| Crystal | Case | Theory | Remark | Change in s-orbital occupation in the atomic sphere relative to the same atom in the defect-free structure |
|---|---|---|---|---|
| amorphous InGaZnO₄ with a low mass density of 4.75 g cm⁻³ | In atom (with a share of the trapped electrons; neighbours O at 2.14, 2.19, 2.19 and 2.36 Å; nearest metal Ga at 2.74 Å; 3.66 Å from the defect) at interstitial H (charge -1; as a hydroxyl; nearest metals In at 2.7 Å, In at 2.8 Å, In at 2.8 Å, Ga at 2.8 Å and Ga at 2.9 Å) | DFT-r2SCAN | a learned potential made the glass; it may ionize in a larger cell; metals trap two of the electrons, and in HSE06 such forms are almost never as stable as charge +1; includes a lasting rearrangement of the glass | 0.10 |